Calculated properties

crystal, system, functional, remark, result
clean (001) face of TiSi2 in the C54 structure, "surface Ti atom (bonded to H and 7 Si, and to C and Al of the adsorbate; 0.1 Å above the adsorbate-free surface's top heavy atom) beside intact adsorbed AlMe3, at a coverage of 0.64/nm²", r2SCAN ΔSCF on r2SCAN+rVV10 geometries, "its lab check passed, but had no case like this; the thin slab distorts; the surface is metastable, as it has a lower form; a bond of the surface opens", titanium 2p3/2 core-electron binding energy shift (ΔCEBE) from the same level in the substrate 0.56 eV; ΔBE_initial(Ti 2p3/2) vs. substrate peak 0.87 eV; final-state (screening) contribution to the Ti 2p3/2 binding energy shift from the substrate line -0.31 eV
bare TiN(100), "surface Ti atom (bonded to 5 N, and to O of the adsorbate; level with the adsorbate-free surface's top heavy atom; one of 3 alike) beside reacted MeSO3H (split into CH3O2S (on Ti) and OH (on Ti)), coverage 0.86 per nm²", RPBE ΔSCF on r2SCAN+rVV10 geometries, "its lab check passed, but had no case like this; other products may be lower", titanium 2p3/2 core-electron binding energy shift (ΔCEBE) from the same level in the substrate 0.36 eV